Simulation summary

Calculations on Va(Zn)–Va(Zn) in indium gallium zinc oxide (InGaZnO4) (No. 10) (Ga and Zn ordered in rows, charge -1, spin 1/2, about C1 symmetry, nucleus: Ga with 5 O at 1.88 to 2.06 Å, 2.89 Å from the atom with the most spin) with HSE (remark: the isotropic part lacks core polarization) yield an isotropic ⁶⁹Ga hyperfine coupling a of -44.7 MHz and an axial ⁶⁹Ga hyperfine coupling b (A∥ = a + 2b) of 1.57 MHz.
With HSE, we obtain for W on Ga's site in β-Ga2O3 (C2/m) (charge +2, spin 1/2, on the Ga site with 6 O at a mean 2.00 Å, about Cs symmetry, nucleus: Ga with 6 O at 1.90 to 2.12 Å, 3.14 Å from the atom with the most spin, mean of 2 alike) (remark: the isotropic part lacks core polarization) an isotropic ⁶⁹Ga hyperfine coupling a of 192 MHz and an axial ⁶⁹Ga hyperfine coupling b (A∥ = a + 2b) of 3.84 MHz.
Calculations on the Fe(Ga) defect in wurtzite GaN (No. 186) (charge 0, spin 5/2, about C3v symmetry, nucleus: Ga with 4 N at 1.95 Å, 3.18 Å from the atom with the most spin, mean of 3 alike) with HSE (remark: the isotropic part lacks core polarization) yield an isotropic ⁶⁹Ga hyperfine coupling a of 4.33 MHz and an axial ⁶⁹Ga hyperfine coupling b (A∥ = a + 2b) of 1.01 MHz.